Simulation summary

Q: What does r2SCAN meta-GGA give for an O atom (bonded to 2 In and 1 Ga; 2.97 Å from the defect) at an O vacancy holding two H (charge +2; as one H on metal and a hydroxyl; the missing O was bonded to 2 In and 1 Ga; nearest metals Ga at 1.9 Å, In at 2.2 Å, In at 2.2 Å, In at 3.4 Å and In at 3.7 Å) in a-In-Ga-O (cation ratio In:Ga = 2:1) (remark: not checked against measurements; a learned potential made the glass; without the cell's charged background, about 0.2 eV higher per unit of positive charge; with the core hole its sign may differ)?
A: The O 1s XPS binding energy shift (initial-state approximation) referenced to the mean of all O sites in the defect-free film is -0.08 eV and the defect-induced initial-state shift in the O 1s binding energy of the same atom is 0.18 eV.

Task: estimate the r2SCAN meta-GGA result for an O atom (of a hydroxyl; neighbours Ga at 1.91 Å (which has 4 O), In at 2.34 Å (6 O); H at 0.972 Å; 0.97 Å from the defect) at an O vacancy holding two H (charge +2; as one H on metal and a hydroxyl; the missing O was bonded to 2 In and 1 Ga; nearest metals In at 2.0 Å, In at 2.1 Å, Ga at 2.8 Å, Ga at 3.0 Å and Ga at 3.4 Å) in amorphous In-Ga-Zn-O (In:Ga:Zn = 3:2:1) (remark: not checked against measurements; a learned potential made the glass; without the cell's charged background, about 0.2 eV higher per unit of positive charge; with the core hole its sign may differ).
Answer: O 1s XPS binding energy shift (initial-state approximation) referenced to the mean of all O sites in the defect-free film 1.28 eV and defect-induced initial-state shift in the O 1s binding energy of the same atom 1.32 eV

Q: What does r2SCAN meta-GGA give for an O atom (bonded to 2 In and 2 Zn; 3.83 Å from the defect) at interstitial H (charge +1; as a hydroxyl; nearest metals Zn at 2.2 Å, Zn at 2.4 Å, Zn at 2.4 Å, Zn at 2.7 Å and In at 2.7 Å) in a-In-Zn-O (cation ratio In:Zn = 1:5) (remark: not checked against measurements; a learned potential made the glass; includes a lasting rearrangement of the glass; without the cell's charged background, about 0.2 eV higher per unit of positive charge; with the core hole its sign may differ)?
A: The O 1s XPS binding energy shift (initial-state approximation) referenced to the mean of all O sites in the defect-free film is 0.02 eV and the defect-induced initial-state shift in the O 1s binding energy of the same atom is 0.43 eV.

Task: estimate the r2SCAN meta-GGA result for an O atom (bonded to 3 Ga; 3.58 Å from the defect) at an O vacancy (charge 0; the missing O was bonded to 3 Ga; nearest metals Ga at 1.5 Å, Ga at 1.7 Å, Ga at 1.9 Å, Ga at 3.6 Å and Ga at 3.6 Å) in a-In-Ga-O (cation ratio In:Ga = 1:5) (remark: not checked against measurements; a learned potential made the glass; with the core hole its sign may differ).
Answer: O 1s XPS binding energy shift (initial-state approximation) referenced to the mean of all O sites in the defect-free film 0.27 eV and defect-induced initial-state shift in the O 1s binding energy of the same atom -0.01 eV